Computed values

[PBEsol on r2SCAN+rVV10 geometries] Ca-for-Al substitution at the (101̄0) 180° domain wall of wurtzite-structure AlN, zigzag-type IDB*, defect charge state -1, defect coverage of one per 185 Å² of wall (remark: not checked against measurements; uncorrected for its images' field, which can attract the wall): domain-wall binding energy of the defect (positive = bound) = 0.156 eV, absolute energy difference between the two domains = 0.000 eV
[PBEsol on r2SCAN+rVV10 geometries] interstitial O at the 180° domain wall on (010) in polar orthorhombic (Pca21) Hf0.5Zr0.5O2, with tetragonal displacements inverted across the wall and no slip of the polar layers, giving local Pbca order, alternating cation planes normal to c, charge state -2, defect occupying (0.5, 0, 1) in reduced coordinates of the nonpolar parent, 53 Å² of wall per defect (remark: not checked against measurements; the defect partly reverses its neighbours; the defect changes its form as the wall passes; a layer can be half reversed, so the wall's places are only nominal; the extra O can hold its layer partly reversed; uncorrected for its images' field, which can attract the wall): domain-wall binding energy of the defect (positive = bound) = 0.021 eV
[r2SCAN on r2SCAN+rVV10 geometries] wurtzite AlN, 180° DW, (112̄0) wall plane, V_N at the wall, wall: armchair IDB, defect charge: +1, wall area per defect: 107 Å² (remark: not checked against measurements; uncorrected for its images' field, which can attract the wall): domain-wall binding energy of the defect (positive = bound) = 0.217 eV, absolute energy difference between the two domains = 0.000 eV
[PBEsol on r2SCAN+rVV10 geometries] a vacancy of O at the 180° domain wall on (010) in polar orthorhombic (Pca21) HfO2, with the tetragonal pattern reversed and the polar layers in register, which is locally Pbca, at +1% biaxial strain across the polar axis, charge 0, defect at (0.25, 0.75, 0.25) of the non-polar parent's cell, 3-fold O site, one defect per 53 Å² of wall (remark: not checked against measurements): domain-wall binding energy of the defect (positive = bound) = 0.013 eV, absolute energy difference between the two domains = 0.000 eV
[r2SCAN+rVV10] Sc_Al + V_N complex at the (101̄0)-plane 180° domain wall in wurtzite AlN, (10-10) IDB*, defect charge q = +1, sites (0.333, 0.667, 0) and (0.333, 0.667, -0.5) referred to the non-polar parent structure, wall area per defect 93 Å² (remark: not checked against measurements; uncorrected for its images' field, which can attract the wall): domain-wall binding energy of the defect (positive = bound) = 0.246 eV, absolute energy difference between the two domains = 0.225 eV
[r2SCAN+rVV10] Y-for-Al substitution at the (213̄0) 180° domain wall of wurtzite-structure AlN, kinked IDB*, kink spacing 2½ cells, migrating by kink motion, charge state 0, one defect per 123 Å² of wall (remark: not checked against measurements): domain-wall binding energy of the defect (positive = bound) = 0.082 eV, absolute energy difference between the two domains = 0.000 eV
[r2SCAN+rVV10] Y in place of Hf paired with a vacancy of O at the 180° domain wall on (010) in polar orthorhombic (Pca21) HfO2, with the tetragonal pattern kept and the polar layers in register, charge +1, defect at (0, 0, 0) and (-0.25, -0.25, 0.25) of the non-polar parent's cell, 3-fold O site, one defect per 53 Å² of wall (remark: not checked against measurements; the wall slides freely from some places; uncorrected for its images' field, which can attract the wall): domain-wall binding energy of the defect (positive = bound) = 1.251 eV
[r2SCAN on r2SCAN+rVV10 geometries] Sc-for-Ga substitution at the (213̄0) 180° domain wall of wurtzite-structure GaN, kinked IDB*, kink spacing 2½ cells, migrating by kink motion, charge state 0, one defect per 87 Å² of wall (remark: not checked against measurements): domain-wall binding energy of the defect (positive = bound) = 0.118 eV, absolute energy difference between the two domains = 0.000 eV
[HSE06 on r2SCAN+rVV10 geometries] vacancy of O at the 180° domain wall on (11-20) in R3c LiNbO3, for the Y wall, with a charge-+2 defect at (0.25, 0.625, 0.875) in rhombohedral coordinates of the non-polar parent and a wall defect density of 1 per 82 Å² (remark: not checked against measurements; uncorrected for its images' field, which can attract the wall): domain-wall binding energy of the defect (positive = bound) = 0.072 eV, absolute energy difference between the two domains = 0.035 eV
[LDA on r2SCAN+rVV10 geometries] B in place of Al paired with Sc in place of Al at the 180° domain wall on (11-20) in wurtzite AlN, the armchair inversion boundary, charge 0, defect at (0.333, 0.667, 0) and (-0.333, 0.333, -0.5) of the non-polar parent's cell, one defect per 107 Å² of wall (remark: not checked against measurements): domain-wall binding energy of the defect (positive = bound) = 0.108 eV, absolute energy difference between the two domains = 0.089 eV
[PBEsol on r2SCAN+rVV10 geometries] head-to-tail 90° (101) domain wall in tetragonal PbTiO₃ containing a substitutional F_O defect, defect charge +1, position (0, 0.5, 0.5) in the cell of the nonpolar reference structure, wall area per defect 89 Å² (remark: not checked against measurements; the periodic cell distorts the wall's potential step; uncorrected for its images' field, which can attract the wall): domain-wall binding energy of the defect (positive = bound) = 0.029 eV, absolute energy difference between the two domains = 0.031 eV
[r2SCAN+rVV10] lanthanum substituted on the hafnium site at the 180° domain wall on (010) in ferroelectric Pca2_1 HfO₂, no sign change of the tetragonal X_2⁻ mode, polar layers in register, net charge -1, defect at fractional position (0, 0, 0) of the nonpolar parent, wall area 53 Å² per defect (remark: not checked against measurements; uncorrected for its images' field, which can attract the wall): domain-wall binding energy of the defect (positive = bound) = 0.273 eV, absolute energy difference between the two domains = 0.000 eV
[LDA on r2SCAN+rVV10 geometries] C in place of N at the 180° domain wall on (10-10) in wurtzite AlN, the zigzag inversion boundary IDB*, at +2% biaxial strain across the polar axis, charge -1, one defect per 93 Å² of wall (remark: not checked against measurements; uncorrected for its images' field, which can attract the wall): domain-wall binding energy of the defect (positive = bound) = 0.027 eV, absolute energy difference between the two domains = 0.000 eV
[HSE06 on r2SCAN+rVV10 geometries] Y in place of Hf paired with a vacancy of O at the 180° domain wall on (100) in polar orthorhombic (Pca21) Hf0.5Zr0.5O2, with the tetragonal pattern reversed and the polar layers in register, cations ordered in planes that alternate along c, charge +1, defect at (0, 0, 0) and (0.25, -0.25, 0.25) of the non-polar parent's cell, 3-fold O site, one defect per 51 Å² of wall (remark: not checked against measurements; the wall slides freely from some places; uncorrected for its images' field, which can attract the wall): domain-wall binding energy of the defect (positive = bound) = 1.388 eV
[HSE06 on r2SCAN+rVV10 geometries] Hf in place of Zr at the 180° domain wall on (010) in polar orthorhombic (Pca21) ZrO2, with the tetragonal pattern kept and the polar layers in register, charge 0, defect at (0, 0, 0) of the non-polar parent's cell, one defect per 54 Å² of wall (remark: not checked against measurements): domain-wall binding energy of the defect (positive = bound) = -0.005 eV, absolute energy difference between the two domains = 0.003 eV
[r2SCAN on r2SCAN+rVV10 geometries] Sr-for-Al substitution at the (112̄0) 180° domain wall of wurtzite-structure AlN, wall: armchair IDB, defect charge: -1, wall area per defect: 107 Å² (remark: not checked against measurements; a deeper place may be missing; uncorrected for its images' field, which can attract the wall): domain-wall binding energy of the defect (positive = bound) = 0.063 eV
[LDA on r2SCAN+rVV10 geometries] Ta in place of Hf paired with N in place of O at the 180° domain wall on (010) in polar orthorhombic (Pca21) HfO2, wall conserving the tetragonal pattern and polar-layer registry, q = 0 complex involving a 3-coordinate O site, at (0, 0, 0) and (0.25, -0.25, 0.25) in the paraelectric parent cell, one per 53 Å² of wall (remark: not checked against measurements): domain-wall binding energy of the defect (positive = bound) = 0.108 eV, absolute energy difference between the two domains = 0.474 eV
[PBEsol on r2SCAN+rVV10 geometries] polar orthorhombic Pca2₁ ZrO₂ with Y on an Zr site paired with a vacant O site at the 180° domain wall on (100), wall conserving the tetragonal pattern and polar-layer registry, q = +1 complex involving a 3-coordinate O site, at (0, 0, 0) and (0.25, -0.25, 0.25) in the paraelectric parent cell, one per 51 Å² of wall (remark: not checked against measurements; the defect changes its form as the wall passes; a layer can be half reversed, so the wall's places are only nominal; the wall slides freely from some places; the fixed cell favours places midway through a step; the wall is held partway through a step, so it depends on the defects' spacing; uncorrected for its images' field, which can attract the wall): domain-wall binding energy of the defect (positive = bound) = 0.426 eV
[HSE06 on r2SCAN+rVV10 geometries] Al in place of Hf paired with a vacancy of O at the 180° domain wall on (010) in polar orthorhombic (Pca21) HfO2, with the tetragonal pattern reversed and the polar layers in register, which is locally Pbca, charge +1, defect at (0, 0, 0) and (0.25, -0.25, -0.25) of the non-polar parent's cell, 3-fold O site, one defect per 53 Å² of wall (remark: not checked against measurements; uncorrected for its images' field, which can attract the wall): domain-wall binding energy of the defect (positive = bound) = -0.005 eV, absolute energy difference between the two domains = 0.735 eV
[r2SCAN on r2SCAN+rVV10 geometries] Fe-for-Al substitution at the (101̄0) 180° domain wall of wurtzite-structure AlN, zigzag-type IDB*, defect charge state 0, defect coverage of one per 93 Å² of wall (remark: not checked against measurements): domain-wall binding energy of the defect (positive = bound) = 0.021 eV, absolute energy difference between the two domains = 0.000 eV
[r2SCAN on r2SCAN+rVV10 geometries] W in place of Hf at the 180° domain wall on (010) in polar orthorhombic (Pca21) HfO2, with the tetragonal pattern reversed and the polar layers in register, which is locally Pbca, charge +2, defect at (0, 0, 0) of the non-polar parent's cell, one defect per 106 Å² of wall (remark: not checked against measurements; uncorrected for its images' field, which can attract the wall): domain-wall binding energy of the defect (positive = bound) = -0.008 eV, absolute energy difference between the two domains = 0.001 eV
[PBEsol on r2SCAN+rVV10 geometries] polar orthorhombic Pca2₁ Hf₀.₅Zr₀.₅O₂ with La on an Hf site paired with a vacant O site at the 180° domain wall on (010), with the tetragonal pattern reversed and the polar layers in register, which is locally Pbca, cations ordered in planes that alternate along c, charge +1, defect at (0, 0, 0) and (0.25, -0.25, 0.25) of the non-polar parent's cell, 3-fold O site, one defect per 53 Å² of wall (remark: not checked against measurements; the defect's form is only metastable; uncorrected for its images' field, which can attract the wall): domain-wall binding energy of the defect (positive = bound) = 0.066 eV, absolute energy difference between the two domains = 0.001 eV
[PBEsol on r2SCAN+rVV10 geometries] Mg_Ti–V_O at the 180° (100) DW in t-PbTiO₃, with a and b clamped to SrTiO3, charge 0, defect at (0.5, 0.5, 0.5) and (0.5, 0.5, 0) of the non-polar parent's cell, one defect per 65 Å² of wall (remark: not checked against measurements; the defect partly reverses its neighbours): domain-wall binding energy of the defect (positive = bound) = 0.070 eV, absolute energy difference between the two domains = 0.202 eV
[r2SCAN on r2SCAN+rVV10 geometries] Hf in place of Nb at the 180° domain wall on (11-20) in R3c LiNbO3, the Y wall, charge -1, defect at (0.5, 0.5, 0.5) of the non-polar parent's rhombohedral cell, one defect per 82 Å² of wall (remark: not checked against measurements; uncorrected for its images' field, which can attract the wall): domain-wall binding energy of the defect (positive = bound) = 0.121 eV, absolute energy difference between the two domains = 0.001 eV
[r2SCAN on r2SCAN+rVV10 geometries] Gd-for-Al substitution at the (213̄0) 180° domain wall of wurtzite-structure AlN, kinked IDB*, kink spacing 2½ cells, migrating by kink motion, charge state 0, one defect per 82 Å² of wall (remark: not checked against measurements; a deeper place may be missing): domain-wall binding energy of the defect (positive = bound) = 0.058 eV
[r2SCAN on r2SCAN+rVV10 geometries] O-for-N substitution at the (101̄0) 180° domain wall of wurtzite-structure AlN, zigzag-type IDB*, defect charge state +1, defect coverage of one per 93 Å² of wall (remark: not checked against measurements; uncorrected for its images' field, which can attract the wall): domain-wall binding energy of the defect (positive = bound) = 0.135 eV, absolute energy difference between the two domains = 0.000 eV
[HSE06 on r2SCAN+rVV10 geometries] polar orthorhombic Pca2₁ ZrO₂ with Al on an Zr site paired with a vacant O site at the 180° domain wall on (100), with the tetragonal pattern reversed and the polar layers in register, charge +1, defect at (0, 0, 0) and (-0.25, -0.25, 0.25) of the non-polar parent's cell, 3-fold O site, one defect per 51 Å² of wall (remark: not checked against measurements; the wall slides freely from some places; uncorrected for its images' field, which can attract the wall): domain-wall binding energy of the defect (positive = bound) = 0.625 eV
[LDA on r2SCAN+rVV10 geometries] B–Sc pair replacing two host Ga atoms at the 180° domain wall lying in the (101̄0) plane of wurtzite (P6_3mc) GaN, (10-10) IDB*, defect charge q = 0, sites (0.333, 0.667, 0) and (-0.667, -0.333, 0) referred to the non-polar parent structure, wall area per defect 99 Å² (remark: not checked against measurements): domain-wall binding energy of the defect (positive = bound) = 0.248 eV, absolute energy difference between the two domains = 0.000 eV
[LDA on r2SCAN+rVV10 geometries] Si in place of Hf at the 180° domain wall on (010) in polar orthorhombic (Pca21) Hf0.5Zr0.5O2, with the tetragonal pattern kept and the polar layers in register, cations ordered in planes that alternate along c, charge 0, defect at (0, 0, 0) of the non-polar parent's cell, one defect per 53 Å² of wall (remark: not checked against measurements; the defect partly reverses its neighbours): domain-wall binding energy of the defect (positive = bound) = 1.051 eV, absolute energy difference between the two domains = 0.001 eV
[PBEsol on r2SCAN+rVV10 geometries] Mg-for-Ga substitution at the (101̄0) 180° domain wall of wurtzite-structure GaN, zigzag-type IDB*, defect charge state -1, defect coverage of one per 197 Å² of wall (remark: not checked against measurements; uncorrected for its images' field, which can attract the wall): domain-wall binding energy of the defect (positive = bound) = 0.090 eV, absolute energy difference between the two domains = 0.001 eV
[r2SCAN on r2SCAN+rVV10 geometries] substitutional N on the O site at the 180° (112̄0) domain wall of LiNbO₃ (R3c), for the Y wall, with a charge--1 defect at (0.25, 0.625, 0.875) in rhombohedral coordinates of the non-polar parent and a wall defect density of 1 per 82 Å² (remark: not checked against measurements; the two domains differ here, though by symmetry they shouldn't; uncorrected for its images' field, which can attract the wall): domain-wall binding energy of the defect (positive = bound) = 0.185 eV, absolute energy difference between the two domains = 0.036 eV
[LDA on r2SCAN+rVV10 geometries] proton bound to oxygen at the 180-degree domain wall on (110) in polar orthorhombic (Pca21) HfO₂, with the tetragonal pattern reversed and the polar layers in register, charge +1, defect at (0.25, 0.75, 0.25) of the non-polar parent's cell, 3-fold O site, one defect per 73 Å² of wall (remark: not checked against measurements; uncorrected for its images' field, which can attract the wall): domain-wall binding energy of the defect (positive = bound) = 0.165 eV, absolute energy difference between the two domains = 0.001 eV